Relaxed structures from a DFT study of these cases:
- (cyclopentadienyl)tris(dimethylamido)hafnium adsorbed on a full inhibitor layer of butyltrihydroxysilane (bound by Si(nBu)(OH)3 → SiC4H11O3* + ½ H2; 5.4 per nm²) on bare Cu(111)
- the reaction HfCp(NMe2)3 → Hf(C5H5)(NMe2)2* + NMe2* (HfCp(NMe2)3 = (cyclopentadienyl)tris(dimethylamido)hafnium) at a full inhibitor layer of butyltrihydroxysilane (bound by Si(nBu)(OH)3 → SiC4H11O3* + ½ H2; 5.4 per nm²) on bare Cu(111)
- the reaction HfCp(NMe2)3 → C11H22HfN3* + H* (by C-H scission; HfCp(NMe2)3 = (cyclopentadienyl)tris(dimethylamido)hafnium) at a full inhibitor layer of butyltrihydroxysilane (bound by Si(nBu)(OH)3 → SiC4H11O3* + ½ H2; 5.4 per nm²) on bare Cu(111)
- the reaction [C4H11O3Si]* + HfCp(NMe2)3 → NMe2* + [C4H11O3Si]Hf(C5H5)(NMe2)2* (HfCp(NMe2)3 = (cyclopentadienyl)tris(dimethylamido)hafnium) at a full inhibitor layer of butyltrihydroxysilane (bound by Si(nBu)(OH)3 → SiC4H11O3* + ½ H2; 5.4 per nm²) on bare Cu(111)
- (cyclopentadienyl)tris(dimethylamido)hafnium adsorbed on a full inhibitor layer of butyltrihydroxysilane (bound by Si(nBu)(OH)3 → SiC4H11O3* + ½ H2; 5.4 per nm²), less one molecule per cell, on bare Cu(111)
- the reaction [C4H11O3Si]H* + HfCp(NMe2)3 → [C4H11O3Si]Hf(C5H5)(NMe2)2* + HNMe2 (HfCp(NMe2)3 = (cyclopentadienyl)tris(dimethylamido)hafnium) at a full inhibitor layer of butyltrihydroxysilane (bound by Si(nBu)(OH)3 → SiC4H11O3* + ½ H2; 5.4 per nm²), less one molecule per cell, on bare Cu(111)
- the reaction HfCp(NMe2)3 → C11H22HfN3* + H* (by C-H scission; HfCp(NMe2)3 = (cyclopentadienyl)tris(dimethylamido)hafnium) at a full inhibitor layer of butyltrihydroxysilane (bound by Si(nBu)(OH)3 → SiC4H11O3* + ½ H2; 5.4 per nm²), less one molecule per cell, on bare Cu(111)
- the reaction HfCp(NMe2)3 → Hf(C5H5)(NMe2)2* + NMe2* (HfCp(NMe2)3 = (cyclopentadienyl)tris(dimethylamido)hafnium) at a full inhibitor layer of butyltrihydroxysilane (bound by Si(nBu)(OH)3 → SiC4H11O3* + ½ H2; 5.4 per nm²), less one molecule per cell, on bare Cu(111)

They can include metastable forms and reference structures, such as a clean host or a free molecule. Learned potentials proposed many of the starting structures, and made any amorphous part.

A slab (C43Cu108H111HfN3O24Si8), relaxed in r2SCAN+rVV10 with the first 54 atoms held:
298
Lattice="13.0813 0 0 -6.5407 11.3288 0 0 0 35" pbc="T T F"
Cu 2.907 0 6
Cu 7.267 0 6
Cu 11.628 0 6
Cu 0.727 1.259 6
Cu 5.087 1.259 6
Cu 9.448 1.259 6
Cu -1.454 2.518 6
Cu 2.907 2.518 6
Cu 7.267 2.518 6
Cu 0.727 3.776 6
Cu 5.087 3.776 6
Cu 9.448 3.776 6
Cu -1.454 5.035 6
Cu 2.907 5.035 6
Cu 7.267 5.035 6
Cu -3.634 6.294 6
Cu 0.727 6.294 6
Cu 5.087 6.294 6
Cu -1.454 7.553 6
Cu 2.907 7.553 6
Cu 7.267 7.553 6
Cu -3.634 8.811 6
Cu 0.727 8.811 6
Cu 5.087 8.811 6
Cu -5.814 10.07 6
Cu -1.453 10.07 6
Cu 2.907 10.07 6
Cu 1.454 0 8.056
Cu 5.814 0 8.056
Cu 10.174 0 8.056
Cu -0.727 1.259 8.056
Cu 3.634 1.259 8.056
Cu 7.994 1.259 8.056
Cu 1.454 2.518 8.056
Cu 5.814 2.518 8.056
Cu 10.174 2.518 8.056
Cu -0.727 3.776 8.056
Cu 3.634 3.776 8.056
Cu 7.994 3.776 8.056
Cu -2.907 5.035 8.056
Cu 1.454 5.035 8.056
Cu 5.814 5.035 8.056
Cu -0.727 6.294 8.056
Cu 3.634 6.294 8.056
Cu 7.994 6.294 8.056
Cu -2.907 7.553 8.056
Cu 1.454 7.553 8.056
Cu 5.814 7.553 8.056
Cu -5.087 8.811 8.056
Cu -0.727 8.811 8.056
Cu 3.634 8.811 8.056
Cu -2.907 10.07 8.056
Cu 1.454 10.07 8.056
Cu 5.814 10.07 8.056
Cu 4.337 0.003 10.08
Cu 13.051 0.004 10.114
Cu 10.896 1.23 10.099
Cu 6.546 1.25 10.102
Cu -0.023 2.481 10.12
Cu 4.355 2.537 10.129
Cu 8.699 2.505 10.068
Cu 10.91 3.744 10.077
Cu 2.199 3.762 10.121
Cu 0.01 5.013 10.057
Cu 4.35 5.015 10.129
Cu 8.724 5.04 10.122
Cu -2.185 6.269 10.095
Cu 2.165 6.271 10.143
Cu 6.56 6.28 10.122
Cu -0.022 7.51 10.119
Cu 4.351 7.536 10.069
Cu 8.714 7.533 10.093
Cu -2.173 8.802 10.095
Cu 2.16 8.781 10.117
Cu 6.509 8.785 10.092
Cu -0.002 10.046 10.095
Cu 4.334 10.048 10.137
Cu -4.37 10.077 10.071
Cu 2.149 11.289 10.115
Cu 2.169 1.261 10.163
Cu 6.547 3.773 10.168
Cu 9.422 1.213 12.038
Cu 5.069 1.287 12.048
Cu 0.744 3.7 12.043
Cu 9.461 3.742 12.044
Cu -1.426 4.936 12.046
Cu -3.657 8.836 12.047
Cu 7.24 10.071 12.03
Cu 5.127 6.274 12.058
Cu 2.93 7.51 12.108
Cu -1.508 7.569 12.14
Cu 7.285 7.598 12.143
Cu 0.695 8.7 12.124
Cu 5.081 8.781 12.145
Cu -1.486 10.09 12.076
Cu 0.699 1.228 12.215
Cu 2.93 2.507 12.228
Cu 7.308 2.479 12.175
Cu 11.591 2.458 12.171
Cu 5.139 3.802 12.234
Cu 2.909 5.032 12.198
Cu 7.345 5.064 12.219
Cu 0.697 6.203 12.177
Cu -3.582 6.284 12.172
Cu 2.811 10.048 12.17
Cu -3.653 11.301 12.168
Cu 0.683 11.3 12.167
Cu 5.045 11.259 12.187
O -0.466 5.344 13.789
O 4.304 8.022 13.825
O -0.54 10.874 13.793
O -2.537 7.02 13.875
O 7.612 8.032 14.037
O 7.609 2.412 14.096
O 11.083 2.458 14.051
O 2.78 5.26 14.128
O 0.086 8.324 14.117
O 2.418 9.843 14.222
O -3.665 11.086 14.215
O 0.698 1.248 14.324
O 3.076 2.583 14.322
O 5.45 4.009 14.317
O 7.952 5.374 14.252
O 4.888 11.129 14.261
H 8.856 5.015 14.527
H 10.616 3.738 14.632
H 5.535 4.948 14.639
H 0.882 7.89 14.585
H -2.429 8.389 14.646
H -3.068 10.341 14.566
H 5.72 10.726 14.632
H 2.495 10.769 14.623
H 5.586 0.832 14.713
H 8.592 1.515 14.727
H 0.731 2.197 14.65
H 3.923 2.183 14.659
H 0.359 4.31 14.682
Si -1.701 5.889 14.723
H 5.236 7.049 14.699
H 7.352 9.296 14.732
H 2.413 6.522 14.779
Si 3.279 8.616 14.936
Si -0.57 9.649 14.861
Si 10.868 1.186 15.009
O 10.307 4.651 14.974
Si 7.441 6.763 15.016
Si 6.419 2.88 15.069
Si 2.559 3.979 15.071
O -2.169 9.26 15.093
Si 1.58 0.132 15.158
O 9.258 0.856 15.151
O 0.933 3.669 15.199
O 5.829 6.444 15.231
O 2.162 7.429 15.209
O 7.121 10.17 15.232
O 5.343 1.63 15.259
H -0.04 6.714 16.33
C -1.107 6.471 16.401
H 0.944 10.806 16.403
H -4.026 7.782 16.515
H 5.077 9.316 16.455
C 0.22 9.989 16.506
H 8.087 3.728 16.606
C 8.331 6.966 16.637
H -1.613 7.413 16.64
C 3.996 9.171 16.56
C 11.628 1.362 16.699
H -0.725 2.18 16.664
C 7.011 3.534 16.707
C 3.354 4.129 16.747
H 4.114 4.917 16.679
C 2.084 0.726 16.842
H 3.157 0.947 16.818
H 8.928 6.061 16.797
H 0.808 9.095 16.758
H 3.581 10.167 16.765
H 12.204 0.45 16.899
H 3.908 3.199 16.928
H 6.546 4.517 16.85
H 1.585 1.689 17.01
H -0.718 4.595 17.417
H -1.22 11.26 17.497
H -2.366 5.158 17.582
C -1.324 5.498 17.564
H 4.231 7.309 17.639
H -1.553 9.548 17.674
C -0.742 10.285 17.658
H 9.842 0.856 17.827
H 10.185 2.571 17.773
H 2.638 8.016 17.8
H 6.968 8.187 17.799
C 3.706 8.264 17.76
C 10.66 1.586 17.864
H 7.315 1.749 17.9
C 2.447 4.402 17.949
H 2.004 5.402 17.861
C 7.48 7.222 17.885
H -5.802 10.749 17.936
H 5.702 2.419 18.032
C 6.761 2.693 17.961
H 1.603 3.701 17.962
H 6.687 6.468 17.963
H -4.133 10.232 17.968
C -4.774 11.121 18.015
C -0.988 6.125 18.914
H 0.072 6.409 18.929
H -1.553 7.061 19.018
H 5.18 9.165 19.039
C -0.047 10.275 19.013
H 0.801 10.972 18.995
H -4.032 8.014 19.125
C 4.113 8.911 19.079
C 11.369 1.474 19.207
H -0.906 2.216 19.247
C 7.168 3.451 19.221
H 8.243 3.667 19.172
H 6.666 4.426 19.214
H 4.045 5.004 19.249
H 8.909 6.27 19.169
C 8.32 7.195 19.159
H 0.382 9.279 19.185
H 3.579 9.864 19.186
H 11.859 0.494 19.257
H 3.673 3.294 19.311
C 3.213 4.289 19.262
C 1.936 0.485 19.362
H 1.337 1.403 19.358
H 2.978 0.803 19.479
H 5.168 0.326 20.016
H -0.759 4.26 19.99
H -2.37 4.966 20.111
C -1.302 5.203 20.081
H -1.86 9.963 20.148
C -0.997 10.636 20.142
H 4.347 7.066 20.19
C 3.831 8.024 20.281
H 9.64 0.897 20.368
C 10.441 1.64 20.399
H 9.974 2.627 20.406
C 7.492 7.282 20.432
H 2.761 7.817 20.367
H 6.874 8.182 20.444
H -6.059 10.607 20.416
H 7.291 1.729 20.542
C 6.835 2.722 20.513
C 2.349 4.51 20.494
H 1.858 5.486 20.463
H 6.821 6.423 20.519
C -5.023 10.937 20.533
H 5.754 2.592 20.615
H 1.565 3.75 20.561
H -4.401 10.039 20.596
H -1.034 5.647 21.042
H -0.518 10.575 21.121
H 4.156 8.488 21.214
H 10.97 1.516 21.347
H 8.124 7.301 21.323
H 7.188 3.276 21.386
H 2.937 4.461 21.413
H 1.961 10.544 21.447
H 1.59 0.139 21.484
H -1.963 7.914 21.471
H 3.816 0.083 22.198
H 1.393 9.078 22.253
H -2.972 9.068 22.351
C 1.884 10.037 22.422
H 0.126 7.088 22.528
C -2.294 8.225 22.475
H 8.452 1.367 22.708
H 2.912 9.839 22.761
H -2.867 7.382 22.893
H 5.634 1.854 23.038
C 4.065 0.289 23.228
N -1.174 8.567 23.321
N 1.159 10.833 23.39
C -0.31 7.407 23.488
C 8.378 0.762 23.624
C 5.025 1.226 23.67
H -0.867 6.547 23.892
H 9.405 0.598 23.985
H 0.512 7.625 24.173
Hf -0.581 10.27 24.292
H 7.859 1.357 24.379
H -3.777 10.204 24.36
C -3.029 10.983 24.367
C 5.075 1.164 25.082
C 4.136 0.194 25.513
H 5.716 1.748 25.726
H 2.139 10.151 25.886
N 0.149 9.525 26.049
H -1.726 8.697 26.525
H -2.596 11.241 26.537
C 1.483 9.643 26.593
H 1.916 8.653 26.808
C -0.728 8.816 26.956
H -0.347 7.807 27.174
H 1.495 10.207 27.539
H -0.839 9.336 27.921

A slab (C43Cu108H111HfN3O24Si8), relaxed in r2SCAN+rVV10 with the first 54 atoms held:
298
Lattice="13.0813 0 0 -6.5407 11.3288 0 0 0 35" pbc="T T F"
Cu 2.907 0 6
Cu 7.267 0 6
Cu 11.628 0 6
Cu 0.727 1.259 6
Cu 5.087 1.259 6
Cu 9.448 1.259 6
Cu -1.454 2.518 6
Cu 2.907 2.518 6
Cu 7.267 2.518 6
Cu 0.727 3.776 6
Cu 5.087 3.776 6
Cu 9.448 3.776 6
Cu -1.454 5.035 6
Cu 2.907 5.035 6
Cu 7.267 5.035 6
Cu -3.634 6.294 6
Cu 0.727 6.294 6
Cu 5.087 6.294 6
Cu -1.454 7.553 6
Cu 2.907 7.553 6
Cu 7.267 7.553 6
Cu -3.634 8.811 6
Cu 0.727 8.811 6
Cu 5.087 8.811 6
Cu -5.814 10.07 6
Cu -1.453 10.07 6
Cu 2.907 10.07 6
Cu 1.454 0 8.056
Cu 5.814 0 8.056
Cu 10.174 0 8.056
Cu -0.727 1.259 8.056
Cu 3.634 1.259 8.056
Cu 7.994 1.259 8.056
Cu 1.454 2.518 8.056
Cu 5.814 2.518 8.056
Cu 10.174 2.518 8.056
Cu -0.727 3.776 8.056
Cu 3.634 3.776 8.056
Cu 7.994 3.776 8.056
Cu -2.907 5.035 8.056
Cu 1.454 5.035 8.056
Cu 5.814 5.035 8.056
Cu -0.727 6.294 8.056
Cu 3.634 6.294 8.056
Cu 7.994 6.294 8.056
Cu -2.907 7.553 8.056
Cu 1.454 7.553 8.056
Cu 5.814 7.553 8.056
Cu -5.087 8.811 8.056
Cu -0.727 8.811 8.056
Cu 3.634 8.811 8.056
Cu -2.907 10.07 8.056
Cu 1.454 10.07 8.056
Cu 5.814 10.07 8.056
Cu 4.337 0.003 10.082
Cu 13.051 0.005 10.115
Cu 10.897 1.229 10.1
Cu 6.546 1.25 10.104
Cu -0.022 2.481 10.122
Cu 4.356 2.537 10.131
Cu 8.699 2.505 10.069
Cu 10.911 3.744 10.078
Cu 2.199 3.762 10.122
Cu 0.011 5.013 10.058
Cu 4.351 5.015 10.13
Cu 8.725 5.04 10.123
Cu -2.184 6.269 10.095
Cu 2.165 6.271 10.143
Cu 6.56 6.28 10.123
Cu -0.021 7.511 10.121
Cu 4.352 7.536 10.07
Cu 8.714 7.533 10.093
Cu -2.173 8.802 10.097
Cu 2.16 8.782 10.119
Cu 6.51 8.786 10.093
Cu -0.002 10.046 10.097
Cu 4.334 10.048 10.139
Cu -4.369 10.076 10.073
Cu 2.149 11.289 10.117
Cu 2.17 1.261 10.165
Cu 6.547 3.773 10.169
Cu 9.422 1.213 12.041
Cu 0.744 3.701 12.045
Cu 9.463 3.743 12.045
Cu -1.426 4.936 12.046
Cu -3.656 8.835 12.049
Cu 7.24 10.072 12.031
Cu 5.07 1.287 12.051
Cu 5.127 6.275 12.06
Cu 2.93 7.51 12.109
Cu -1.508 7.569 12.14
Cu 7.285 7.598 12.141
Cu 0.696 8.7 12.127
Cu 5.082 8.783 12.146
Cu -1.485 10.09 12.077
Cu 0.701 1.23 12.216
Cu 2.932 2.507 12.23
Cu 7.309 2.48 12.175
Cu 11.592 2.457 12.17
Cu 5.141 3.804 12.234
Cu 2.909 5.032 12.196
Cu 7.346 5.064 12.218
Cu 0.698 6.204 12.179
Cu -3.581 6.284 12.172
Cu 2.811 10.048 12.172
Cu -3.652 11.301 12.17
Cu 0.685 11.3 12.169
Cu 5.046 11.259 12.189
O -0.466 5.343 13.789
O 4.303 8.021 13.824
O -0.539 10.876 13.794
O -2.535 7.022 13.874
O 11.079 2.458 14.048
O 7.613 8.034 14.034
O 7.609 2.414 14.096
O 2.777 5.262 14.125
O 0.088 8.326 14.119
O 2.421 9.843 14.221
O -3.663 11.088 14.216
O 0.699 1.251 14.321
O 3.077 2.585 14.321
O 5.451 4.012 14.313
O 7.954 5.376 14.251
O 4.889 11.13 14.261
H 8.857 5.016 14.527
H 0.732 2.201 14.648
H 10.614 3.74 14.631
H 5.536 4.951 14.636
H 0.884 7.893 14.588
H -2.428 8.392 14.648
H -3.066 10.343 14.567
H 5.722 10.729 14.632
H 2.496 10.77 14.622
H 5.585 0.835 14.714
H 8.592 1.515 14.727
H 3.925 2.186 14.658
H 0.358 4.311 14.683
Si -1.701 5.891 14.723
H 5.237 7.05 14.698
H 7.353 9.301 14.73
H 2.411 6.525 14.781
Si 3.281 8.617 14.937
Si -0.568 9.651 14.863
Si 10.868 1.188 15.008
O 10.305 4.653 14.972
Si 7.442 6.765 15.015
O 9.258 0.855 15.15
Si 6.419 2.884 15.067
Si 2.558 3.981 15.07
O -2.168 9.262 15.094
Si 1.581 0.136 15.156
O 0.933 3.669 15.199
O 5.831 6.445 15.229
O 2.164 7.43 15.213
O 7.122 10.174 15.229
O 5.342 1.633 15.257
H -0.042 6.722 16.328
C -1.107 6.474 16.4
H 0.939 10.817 16.404
H -4.032 7.795 16.513
H 5.081 9.321 16.45
C 0.224 9.992 16.507
H 8.079 3.746 16.604
C 8.332 6.973 16.635
H -1.618 7.414 16.637
C 4.001 9.175 16.558
C 11.626 1.369 16.697
H -0.736 2.195 16.662
C 7.007 3.538 16.706
C 3.357 4.139 16.743
H 4.11 4.934 16.669
C 2.081 0.734 16.839
H 3.153 0.963 16.813
H 8.939 6.073 16.793
H 0.821 9.104 16.753
H 3.586 10.173 16.757
H 12.213 0.463 16.896
H 3.919 3.215 16.927
H 6.529 4.514 16.854
H 1.576 1.693 17.007
H -0.703 4.606 17.426
H -1.227 11.242 17.512
H -2.356 5.153 17.586
C -1.318 5.504 17.567
H 4.243 7.325 17.656
H -1.536 9.525 17.686
C -0.735 10.274 17.666
H 9.855 0.832 17.834
H 10.16 2.554 17.768
H 1.986 5.4 17.847
H 2.646 8.027 17.809
H 6.954 8.177 17.796
C 3.713 8.279 17.767
C 10.657 1.58 17.864
H 7.339 1.753 17.891
C 2.453 4.412 17.948
C 7.481 7.219 17.884
H -5.793 10.747 17.936
H 5.714 2.394 18.023
C 6.769 2.688 17.956
H 1.626 3.692 17.98
H 6.7 6.454 17.965
H -4.119 10.244 17.969
C -4.768 11.128 18.014
C -0.99 6.144 18.913
H 0.065 6.446 18.923
H -1.571 7.07 19.013
H 5.183 9.203 19.033
C -0.03 10.27 19.017
H 0.804 10.984 18.996
H -4.039 8.038 19.116
C 4.118 8.944 19.077
C 11.373 1.492 19.205
H -0.927 2.261 19.241
C 7.161 3.446 19.219
H 8.231 3.685 19.173
H 6.638 4.41 19.22
H 4.043 5.079 19.223
H 8.926 6.291 19.169
C 8.324 7.208 19.156
H 0.421 9.282 19.18
H 3.579 9.896 19.17
H 11.894 0.529 19.256
H 3.723 3.36 19.314
C 3.233 4.34 19.256
C 1.936 0.496 19.36
H 1.33 1.409 19.354
H 2.976 0.823 19.476
H 5.151 0.281 20.026
H -0.709 4.299 20.014
H -2.344 4.952 20.112
C -1.284 5.224 20.088
H 4.365 7.12 20.221
H -1.817 9.903 20.177
C -0.978 10.606 20.155
C 3.841 8.076 20.294
H 9.676 0.852 20.382
C 10.444 1.63 20.4
H 9.933 2.596 20.398
H 1.852 5.514 20.448
C 7.497 7.292 20.43
H 2.772 7.862 20.383
H 6.863 8.181 20.434
H -6.051 10.61 20.417
H 7.316 1.716 20.527
C 6.842 2.701 20.506
C 2.374 4.555 20.493
H 6.842 6.422 20.525
C -5.016 10.946 20.531
H 5.764 2.55 20.606
H 1.618 3.771 20.582
H -4.39 10.052 20.594
H -1.039 5.689 21.045
H -0.486 10.57 21.129
H 4.162 8.56 21.218
H 10.983 1.54 21.346
H 8.13 7.33 21.319
H 7.185 3.255 21.383
H 2.973 4.542 21.406
H 1.595 0.148 21.482
H 1.985 10.437 21.528
H -2.063 7.911 21.59
H 3.819 0.157 22.168
H 1.316 9.026 22.358
H -3.028 9.163 22.385
C 1.849 9.965 22.515
C -2.396 8.295 22.569
H 8.498 1.302 22.677
H -0.031 7.06 22.711
H 2.854 9.727 22.896
H 5.683 1.893 22.979
H -3.02 7.506 23.02
C 4.064 0.383 23.194
N -1.275 8.627 23.418
N 1.132 10.828 23.43
C 8.388 0.744 23.619
C 5.046 1.304 23.622
C -0.466 7.439 23.649
H 9.403 0.563 24.004
H -1.066 6.623 24.08
H 7.878 1.39 24.336
H 0.355 7.651 24.338
Hf -0.636 10.346 24.329
C -3.064 11.129 24.345
H -3.84 10.378 24.351
C 5.078 1.282 25.035
C 4.103 0.355 25.482
H 5.729 1.865 25.67
H 2.054 10.232 25.982
N 0.051 9.639 26.118
H 3.89 0.109 26.512
H -1.85 8.865 26.579
C 1.371 9.765 26.694
H 1.784 8.781 26.965
C -0.863 8.992 27.035
H -0.505 7.99 27.317
H 1.365 10.372 27.613
H -0.995 9.564 27.968

A slab (C39Cu108H100HfN3O21Si7), relaxed in r2SCAN+rVV10 with the first 54 atoms held:
279
Lattice="13.0813 0 0 -6.5407 11.3288 0 0 0 35" pbc="T T F"
Cu 2.907 0 6
Cu 7.267 0 6
Cu 11.628 0 6
Cu 0.727 1.259 6
Cu 5.087 1.259 6
Cu 9.448 1.259 6
Cu -1.454 2.518 6
Cu 2.907 2.518 6
Cu 7.267 2.518 6
Cu 0.727 3.776 6
Cu 5.087 3.776 6
Cu 9.448 3.776 6
Cu -1.454 5.035 6
Cu 2.907 5.035 6
Cu 7.267 5.035 6
Cu -3.634 6.294 6
Cu 0.727 6.294 6
Cu 5.087 6.294 6
Cu -1.454 7.553 6
Cu 2.907 7.553 6
Cu 7.267 7.553 6
Cu -3.634 8.811 6
Cu 0.727 8.811 6
Cu 5.087 8.811 6
Cu -5.814 10.07 6
Cu -1.453 10.07 6
Cu 2.907 10.07 6
Cu 1.454 0 8.055
Cu 5.814 0 8.055
Cu 10.174 0 8.055
Cu -0.727 1.259 8.055
Cu 3.634 1.259 8.055
Cu 7.994 1.259 8.055
Cu 1.454 2.518 8.055
Cu 5.814 2.518 8.055
Cu 10.174 2.518 8.055
Cu -0.727 3.776 8.055
Cu 3.634 3.776 8.055
Cu 7.994 3.776 8.055
Cu -2.907 5.035 8.055
Cu 1.454 5.035 8.055
Cu 5.814 5.035 8.055
Cu -0.727 6.294 8.055
Cu 3.634 6.294 8.055
Cu 7.994 6.294 8.055
Cu -2.907 7.553 8.055
Cu 1.454 7.553 8.055
Cu 5.814 7.553 8.055
Cu -5.087 8.811 8.055
Cu -0.727 8.811 8.055
Cu 3.634 8.811 8.055
Cu -2.907 10.07 8.055
Cu 1.454 10.07 8.055
Cu 5.814 10.07 8.055
Cu 13.054 -0.001 10.127
Cu 10.884 1.228 10.086
Cu 6.494 1.26 10.101
Cu 0.014 2.502 10.097
Cu 8.714 2.491 10.117
Cu 6.522 3.749 10.096
Cu 2.183 3.75 10.086
Cu 10.894 3.782 10.098
Cu -0.028 5.032 10.102
Cu 4.362 5.012 10.12
Cu 8.735 5.022 10.106
Cu 2.17 6.276 10.059
Cu 6.531 6.286 10.097
Cu -0.01 7.523 10.092
Cu 4.377 7.544 10.11
Cu 8.711 7.514 10.108
Cu -2.164 8.8 10.11
Cu 2.178 8.818 10.064
Cu 6.529 8.781 10.113
Cu 4.375 10.042 10.12
Cu -4.367 10.062 10.078
Cu -0.037 10.061 10.073
Cu 2.17 11.321 10.061
Cu 2.171 1.235 10.171
Cu 4.337 2.503 10.162
Cu -2.196 6.278 10.167
Cu -2.205 11.306 10.178
Cu 11.617 2.497 12.034
Cu 7.268 5.005 12.036
Cu 2.895 7.572 12.031
Cu -3.617 8.781 12.039
Cu 0.741 8.821 12.047
Cu 0.698 11.321 12.021
Cu 9.424 1.232 12.131
Cu 7.25 2.473 12.136
Cu 9.431 3.723 12.118
Cu 0.688 3.751 12.074
Cu 2.937 5.046 12.063
Cu 5.07 6.283 12.135
Cu 0.72 6.354 12.11
Cu -1.439 7.55 12.148
Cu 7.28 7.546 12.141
Cu 2.858 10.032 12.077
Cu 7.255 10.044 12.058
Cu 0.668 1.243 12.204
Cu 5.038 1.235 12.213
Cu 2.857 2.497 12.207
Cu 5.111 3.753 12.191
Cu -1.454 4.988 12.22
Cu 9.441 6.272 12.236
Cu 5.081 8.82 12.238
Cu -1.43 10.051 12.23
Cu -3.679 11.267 12.224
Cu 5.078 11.312 12.197
O 1.505 5.16 13.49
O 3.48 11.297 13.624
O 9.585 3.479 14.147
O 5.2 3.769 14.249
O 4.902 6.22 14.212
O -0.816 7.441 14.156
O 7.276 7.46 14.173
O -1.002 10.062 14.23
O -4.216 10.724 14.232
O 0.455 1.168 14.258
O -1.438 5.016 14.332
O 9.307 6.161 14.313
O 5.069 8.786 14.261
O 4.962 1.212 14.415
O 2.742 3.045 14.415
H 8.721 3.08 14.428
H 3.697 3.342 14.407
H 5.097 5.243 14.403
H -1.023 6.46 14.368
H 8.043 6.813 14.393
H 5.149 0.237 14.542
O 7.378 2.282 14.484
H 3.401 8.614 14.546
H 7.615 1.301 14.647
H 0.333 2.095 14.648
H -3.798 9.88 14.565
O 2.499 8.993 14.691
H 0.406 10.641 14.664
Si 1.731 4.282 14.839
H -0.465 4.07 14.892
Si 10.117 4.88 14.873
Si 5.78 7.469 14.854
H -3.348 7.688 14.896
Si 2.734 10.608 14.909
Si 5.816 2.493 15.001
O 1.188 11.191 14.98
Si -1.357 8.72 15.05
H 6.026 9.878 15.084
Si 1.184 0.064 15.24
O 0.336 3.508 15.213
O -3.003 8.581 15.164
O 6.661 10.282 15.73
H 3.406 5.536 16.082
C 2.365 5.258 16.281
H 1.818 6.209 16.331
H 2.837 1.358 16.434
H 4.624 10.98 16.418
H 11.079 2.723 16.533
C 3.537 11.004 16.53
H 0.504 8.745 16.597
C 1.951 0.797 16.749
C 9.932 4.563 16.701
C 5.93 7.309 16.706
C -0.584 8.702 16.729
H 9.822 0.706 16.807
C 5.793 2.697 16.843
H 8.921 4.15 16.844
H 7.963 6.57 16.782
H 7.829 8.314 16.83
H 6.311 3.646 17.05
H 5.467 6.365 17.016
H -0.691 6.557 17
H 1.255 1.529 17.177
H 4.758 2.853 17.174
C 10.975 3.57 17.224
H -1.124 4.055 17.226
C 7.379 7.394 17.21
H 5.335 8.105 17.171
H 7.447 1.362 17.28
H -3.12 5.486 17.287
H 3.218 9.001 17.293
H -0.864 9.614 17.273
H -3.518 10.347 17.38
H 5.874 0.643 17.511
H 2.702 3.503 17.514
C -0.969 7.47 17.547
C 2.26 4.502 17.611
C 3.109 10.036 17.642
C 6.439 1.573 17.657
H -2.06 7.434 17.664
H 1.204 4.325 17.848
C -4.217 11.081 17.806
H 2.039 10.159 17.858
H -5.107 10.51 18.094
H 12.074 1.364 18.442
H 3.991 5.374 18.524
H 9.775 2.426 18.601
C 10.695 3.025 18.619
H 3.812 0.979 18.744
C 7.516 7.357 18.731
H 4.975 10.123 18.698
C 2.933 5.222 18.772
H 0.763 7.541 18.817
H 2.502 6.224 18.875
C -0.323 7.435 18.925
C 3.906 10.207 18.929
C 2.949 0.376 19.047
H 7.775 5.219 18.952
H 8.554 7.598 18.995
C 6.521 1.885 19.147
C -1.22 2.189 19.128
H 6.104 5.751 19.149
H -0.314 2.798 19.204
H -0.292 5.281 19.16
H 6.9 8.155 19.165
H 7.152 2.77 19.292
H 10.502 3.859 19.304
H 3.761 11.223 19.311
C 7.144 6.018 19.353
H 2.231 1.074 19.495
H 5.526 2.162 19.515
H -0.655 8.312 19.493
H 8.083 0.462 19.64
H 3.705 8.172 19.649
H -2.443 9.967 19.638
C -0.661 6.164 19.687
H -1.745 6.056 19.781
H -0.093 11.153 19.807
C 7.066 0.715 19.953
H 3.259 3.468 20.004
C 3.519 9.193 19.995
H 11.666 1.761 20.114
C 2.818 4.465 20.088
C -3.164 10.666 20.074
H 2.454 9.269 20.235
H 1.771 4.341 20.379
H 7.272 6.033 20.437
H -4.021 10.081 20.42
H -0.238 6.164 20.694
H 3.327 4.99 20.9
H 4.079 9.338 20.921
H -2.695 11.126 20.947
H 7.09 0.931 21.023
H -2.734 8.031 21.184
H 0.25 9.25 21.29
H 9.764 5.422 21.36
H -1.717 4.046 21.648
H 1.715 7.328 21.621
H -0.076 3.407 21.707
C -3.076 7.516 22.069
C -3.365 6.138 22.166
C -0.951 3.668 22.323
C -0.076 9.172 22.338
H -1.103 9.532 22.397
C 1.411 7.355 22.68
H -1.318 2.728 22.765
N 0.041 7.818 22.83
H 0.557 9.864 22.915
H 1.536 6.348 23.085
H 2.117 8.02 23.2
N -0.604 4.637 23.339
C -3.283 8.094 23.343
C 9.33 5.86 23.501
H 1.36 3.878 23.578
H -3.139 9.133 23.604
Hf -1.314 6.54 23.664
H 9.055 4.891 23.89
C 0.456 4.09 24.172
C -3.704 7.071 24.229
H 0.15 3.139 24.635
H 0.727 4.785 24.968
H -3.935 7.195 25.276
H 0.482 8.423 25.486
N -0.813 6.787 25.621
H -2.048 5.159 26.124
C -0.001 7.806 26.245
C -1.448 5.937 26.606
H 0.782 7.362 26.878
H -0.598 8.466 26.895
H -0.704 5.426 27.236
H -2.11 6.504 27.279
